| Compound | Case | Method | P-F distance (center to ligand) [Å] | F-P-F angle [degrees] |
|---|---|---|---|---|
| gaseous PF3⁺ | doublet, cation of: phosphorus trifluoride | ωB97X-D3(BJ) | 1.504 | 109 |